Calculations on Si on Hf's site in HfZrO4 [Pc] (polar orthorhombic phase, Hf and Zr in alternate (001) planes, charge +1, spin 1/2, about C1 symmetry, nucleus: Si with 4 O at 1.62 to 1.70 Å and 1 Zr at 2.94 Å, part of the defect, 3.3 Å from the atom with the most spin) with r2SCAN on HSE06 geometries (remark: the isotropic part lacks core polarization) yield an isotropic ²⁹Si hyperfine coupling a of 0.64 MHz and an axial ²⁹Si hyperfine coupling b (A∥ = a + 2b) of -0.34 MHz.
With hybrid DFT (HSE06), we obtain for an O vacancy with added H near the interface of orthorhombic Hf0.5Zr0.5O2(100) on amorphous SiO2 (0.7 Å into the orthorhombic Hf0.5Zr0.5O2 from interface 1) (remark: one site in one model) a net spin moment (charge state -1) of 0.00 μB, a length of the H atom's shortest bond, to Zr (charge state -1) of 1.955 Å and an intrinsic atomic orbital (IAO) charge of the H atom (charge state -1) of -0.27 e.
With DFT (PBEsol), we obtain for Mo/Rh(111) (single adatom, 1.5% biaxial tensile strain) a distance to the nearest Rh atom (at its lowest site) of 2.28 Å, a height above the clean surface's outermost atom (at its lowest site) of 1.57 Å, a Bader charge (at its lowest site) of 0.71 e, a magnitude of its Hirshfeld spin moment (at its lowest site) of 0.00 μB and an energy in the hcp hollow less that in the fcc hollow of -0.220 eV.
Calculations on interstitial Mg in argutite (GeO<sub>2</sub>) (with the pure elements as reservoirs) with hybrid DFT (HSE06) (remark: a lower state may be missing; not checked against measurements) yield a formation energy with Fermi level in mid gap of -1.44 eV, a most stable charge with Fermi level in mid gap of 2 e and a formation energy with Fermi level at valence band top (charge +2) of -5.25 eV.